DFT results

We ran r2SCAN+rVV10 on the reaction Sn-O + HBr → Sn-Br + H-O of one molecule with one Sn-O bond in amorphous SnO2 (at one 1.93 Å bond picked for a low transition state, with the attacked Sn bonded to 5 O, and the leaving O to 2 Sn at an angle of 128° to the bond, in the product) (remark: a learned potential made the glass; the molecule falls apart with no barrier; the attacked bond doesn't fully break) and found that its d(Sn–O) between the attacked and leaving atoms is 2.16 angstrom, its Sn–Br_mol distance at the attacked Sn is 2.43 angstrom, its separation between the incoming molecule's Br and the transferred H is 2.57 angstrom and its O(leaving)–H(transferred) distance is 0.98 angstrom.